Simulation summary

1. hexagonal 2H-WS2 (P63/mmc) with W sites 4.17% occupied by Tc (7.7×10²⁰ dopants/cm³), bulk layered material, dopants in the neutral charge state, periodically repeated, pristine-host r2SCAN+rVV10 cell, C2v (mm2) point symmetry at the dopant site, without SOC: TASK on r²SCAN+rVV10 geometries (remark: not checked against measurements; another form is close in energy, and other methods may prefer it) mean energy of the lowest minority-spin Tc d level in the conduction band above the valence band edge 1.51 eV, bottom of the lowest minority-spin Tc d level in the conduction band, above the valence band edge 1.13 eV, top of the lowest minority-spin Tc d level in the conduction band above the valence band edge 1.73 eV, occupancy of the lowest Tc d level in the conduction band, minority spin 0.0 %, percentage of the lowest minority-spin Tc d level in the conduction band residing on Tc 33 %